compound & symmetry & functional & remark & result \\
\hline
rhombohedral Cr2Ti2HfN5 & R-3m & PBEsol & not the ground state & mean atomic volume 9 Å³ per atom \\
Mn3Pt2PdNi2 & Pmmm & r²SCAN & - & D(E) averaged from about 0.2 eV below to about 0.2 eV above EF 0.459 states/eV per atom; degree of spin polarisation around EF 0.41 %; highest spin magnetic moment among all atomic sites 3.861 μ_B \\